First-principles data

With PBE, we obtain for goethite (HFeO2) (Pnma) (remark: not the ground state) a max. atomic spin moment ms of 3.566 μ_B. As measured, it has an ordered moment of 4 μB (α (goethite), for Fe).
Calculations on an isolated sheet of ordered MoSe0.5Te1.5 (uniaxially strained in-plane by +1%, normal to a shortest lattice vector) with HSE06 yield a calculated Eg^dir of 1.732 eV.
With SCAN, we obtain for an isolated sheet of GeSb2Se4 (remark: doubtful) a CBM depth below vacuum of 4.67 eV.
With MACE-MPA-0 (machine-learned potential), we obtain for ordered CoAuIn1.5Al1.5 (Pm) a lowest optical phonon frequency at Γ (imaginary shown as negative) of 43.03 1/cm.